MgCd2Te3 (space group Cc), temperature: 300, mass of: Mg, mass: 112.4
functional: Boltzmann equation in r2SCAN, with Mg's mass set to 112.4
share of the heat-carrying phonons' scattering that is by four-phonon collisions at 300 K by the Boltzmann equation in r2SCAN, with one element's mass changed: 24.9 %
free path beyond which half of the heat is carried at 300 K by the Boltzmann equation in r2SCAN, with one element's mass changed: 154.5 nm
lattice thermal conductivity along a at 300 K by the Boltzmann equation in r2SCAN, with one element's mass changed: 5.15 W/(m K)
lattice thermal conductivity along b at 300 K by the Boltzmann equation in r2SCAN, with one element's mass changed: 5.15 W/(m K)
lattice thermal conductivity along c at 300 K by the Boltzmann equation in r2SCAN, with one element's mass changed: 5.25 W/(m K)

MgCd7O8 (space group P3m1), temperature: 300, mass of: Mg, mass: 112.4
functional: Boltzmann equation in r2SCAN, with Mg's mass set to 112.4
share of the heat-carrying phonons' scattering that is by four-phonon collisions at 300 K by the Boltzmann equation in r2SCAN, with one element's mass changed: 16.7 %
free path beyond which half of the heat is carried at 300 K by the Boltzmann equation in r2SCAN, with one element's mass changed: 22.1 nm
lattice thermal conductivity along a at 300 K by the Boltzmann equation in r2SCAN, with one element's mass changed: 7.03 W/(m K)
lattice thermal conductivity along b at 300 K by the Boltzmann equation in r2SCAN, with one element's mass changed: 7.03 W/(m K)
lattice thermal conductivity along c at 300 K by the Boltzmann equation in r2SCAN, with one element's mass changed: 9.59 W/(m K)

Mg2ZnS3 (space group Cc), temperature: 300, mass of: Zn, mass: 24.3
functional: Boltzmann equation in r2SCAN+rVV10, with Zn's mass set to 24.3
share of the heat-carrying phonons' scattering that is by four-phonon collisions at 300 K by the Boltzmann equation in r2SCAN, with one element's mass changed: 12.4 %
free path beyond which half of the heat is carried at 300 K by the Boltzmann equation in r2SCAN, with one element's mass changed: 80.0 nm
lattice thermal conductivity along a at 300 K by the Boltzmann equation in r2SCAN, with one element's mass changed: 28.95 W/(m K)
lattice thermal conductivity along b at 300 K by the Boltzmann equation in r2SCAN, with one element's mass changed: 26.20 W/(m K)
lattice thermal conductivity along c at 300 K by the Boltzmann equation in r2SCAN, with one element's mass changed: 28.36 W/(m K)

Mg6Se5S (space group C2/m), temperature: 300, mass of: S, mass: 79.0
functional: Boltzmann equation in r2SCAN, with S's mass set to 79
share of the heat-carrying phonons' scattering that is by four-phonon collisions at 300 K by the Boltzmann equation in r2SCAN, with one element's mass changed: 12.9 %
free path beyond which half of the heat is carried at 300 K by the Boltzmann equation in r2SCAN, with one element's mass changed: 37.4 nm
lattice thermal conductivity along a at 300 K by the Boltzmann equation in r2SCAN, with one element's mass changed: 6.79 W/(m K)
lattice thermal conductivity along b at 300 K by the Boltzmann equation in r2SCAN, with one element's mass changed: 6.28 W/(m K)
lattice thermal conductivity along c at 300 K by the Boltzmann equation in r2SCAN, with one element's mass changed: 6.68 W/(m K)

CaMg14ZnO16 (space group I4/mmm), temperature: 300, grain: 20, mass of: Ca, mass: 87.6
functional: Boltzmann equation in r2SCAN, with Ca's mass set to 87.6
share of the heat-carrying phonons' scattering that is by four-phonon collisions at 300 K by the Boltzmann equation in r2SCAN, with one element's mass changed: 6.6 %
free path beyond which half of the heat is carried at 300 K by the Boltzmann equation in r2SCAN, with one element's mass changed: 147.0 nm
lattice thermal conductivity along a at 300 K by the Boltzmann equation in r2SCAN, with one element's mass changed: 16.12 W/(m K)
lattice thermal conductivity along b at 300 K by the Boltzmann equation in r2SCAN, with one element's mass changed: 16.12 W/(m K)
lattice thermal conductivity along c at 300 K by the Boltzmann equation in r2SCAN, with one element's mass changed: 16.50 W/(m K)
mean lattice thermal conductivity in grains of 20 nm at 300 K by the Boltzmann equation in r2SCAN, with one element's mass changed: 5.06 W/(m K)